{"formula": "CoPd8Zn2 intermetallic", "sg": "No. 12", "xc": "DFT-r2SCAN", "magnitude of the Zn quadrupole coupling constant [MHz]": 5.08, "highest zero-field quadrupole resonance frequency of the Zn nuclei [MHz]": 1.52}
{"formula": "Ca2LaSiN", "sg": "P4/mmm", "xc": "DFT-r2SCAN", "magnitude of the La quadrupole coupling constant [MHz]": 139, "highest zero-field quadrupole resonance frequency of the La nuclei [MHz]": 29.7, "Si-site Vzz [×10²¹ V/m²]": 0.66, "EFG asymmetry parameter η at the Si site": 0.00, "N-site Vzz [×10²¹ V/m²]": -2.02, "EFG asymmetry parameter η at the N site": 0.00}
{"formula": "Cu2GeSeS2", "sg": "No. 44", "xc": "DFT-r2SCAN", "magnitude of the Ge quadrupole coupling constant [MHz]": 32.4, "highest zero-field quadrupole resonance frequency of the Ge nuclei [MHz]": 5.27, "Se-site Vzz [×10²¹ V/m²]": -30.6, "EFG asymmetry parameter η at the Se site": 0.51, "S-site Vzz [×10²¹ V/m²]": 13.4, "EFG asymmetry parameter η at the S site": 0.02}
{"formula": "CaNiRhP2 (calcium nickel rhodium phosphide)", "sg": "No. 119", "xc": "DFT-r2SCAN", "magnitude of the Ni quadrupole coupling constant [MHz]": 4.16, "highest zero-field quadrupole resonance frequency of the Ni nuclei [MHz]": 2.08, "Rh-site Vzz [×10²¹ V/m²]": -0.85, "EFG asymmetry parameter η at the Rh site": 0.00, "P-site Vzz [×10²¹ V/m²]": 4.83, "EFG asymmetry parameter η at the P site": 0.06}
{"formula": "Li4BiMnO6 (lithium bismuth manganese oxide)", "sg": "No. 5", "xc": "r2SCAN+U", "magnitude of the Mn quadrupole coupling constant [MHz]": 50.8, "highest zero-field quadrupole resonance frequency of the Mn nuclei [MHz]": 15.2}
{"formula": "VMnAs (vanadium manganese arsenide)", "sg": "No. 129", "xc": "DFT-r2SCAN", "magnitude of the Mn quadrupole coupling constant [MHz]": 30.5, "highest zero-field quadrupole resonance frequency of the Mn nuclei [MHz]": 9.15, "As-site Vzz [×10²¹ V/m²]": -5.54, "EFG asymmetry parameter η at the As site": 0.00, "magnitude of the As quadrupole coupling constant [MHz]": 41.7, "highest zero-field quadrupole resonance frequency of the As nuclei [MHz]": 20.8}
{"formula": "Ba6ZnAl intermetallic", "sg": "No. 139", "xc": "DFT-r2SCAN", "magnitude of the Al quadrupole coupling constant [MHz]": 1.36, "highest zero-field quadrupole resonance frequency of the Al nuclei [MHz]": 0.409}
{"formula": "K2SrCu2Cl6", "sg": "C2/m", "xc": "r2SCAN+rVV10", "magnitude of the Sr quadrupole coupling constant [MHz]": 23.7, "highest zero-field quadrupole resonance frequency of the Sr nuclei [MHz]": 3.92, "Cu-site Vzz [×10²¹ V/m²]": 11.6, "EFG asymmetry parameter η at the Cu site": 0.07, "magnitude of the Cu quadrupole coupling constant [MHz]": 61.5, "highest zero-field quadrupole resonance frequency of the Cu nuclei [MHz]": 30.8}
{"formula": "U3NaO5S3", "sg": "No. 189", "xc": "DFT-r2SCAN", "magnitude of the S quadrupole coupling constant [MHz]": 5.97, "highest zero-field quadrupole resonance frequency of the S nuclei [MHz]": 3.28}
{"formula": "Ti5AlSb3 (titanium aluminum antimonide)", "sg": "No. 193", "xc": "DFT-r2SCAN", "magnitude of the Sb quadrupole coupling constant [MHz]": 106, "highest zero-field quadrupole resonance frequency of the Sb nuclei [MHz]": 31.4}
{"formula": "SrNi2Pt intermetallic", "sg": "No. 166", "xc": "DFT-r2SCAN", "magnitude of the Ni quadrupole coupling constant [MHz]": 14.0, "highest zero-field quadrupole resonance frequency of the Ni nuclei [MHz]": 7.01}
{"formula": "La2ZrRh4Ge3 (lanthanum zirconium rhodium germanide)", "sg": "No. 115", "xc": "DFT-r2SCAN", "magnitude of the Zr quadrupole coupling constant [MHz]": 30.1, "highest zero-field quadrupole resonance frequency of the Zr nuclei [MHz]": 9.04}
{"formula": "TbRu3B2 (terbium ruthenium boride)", "sg": "No. 191", "xc": "DFT-r2SCAN", "magnitude of the B quadrupole coupling constant [MHz]": 0.159, "highest zero-field quadrupole resonance frequency of the B nuclei [MHz]": 0.080}
{"formula": "BaTcBr6 (barium technetium bromide)", "sg": "No. 12", "xc": "r2SCAN+rVV10", "magnitude of the Tc quadrupole coupling constant [MHz]": 2.35, "highest zero-field quadrupole resonance frequency of the Tc nuclei [MHz]": 0.390}
{"formula": "AlRuO4 (aluminum ruthenium oxide)", "sg": "No. 14", "xc": "DFT-r2SCAN", "magnitude of the Ru quadrupole coupling constant [MHz]": 63.3, "highest zero-field quadrupole resonance frequency of the Ru nuclei [MHz]": 16.8}
{"formula": "BaNiRhCu intermetallic", "sg": "No. 160", "xc": "DFT-r2SCAN", "magnitude of the Cu quadrupole coupling constant [MHz]": 25.5, "highest zero-field quadrupole resonance frequency of the Cu nuclei [MHz]": 12.8}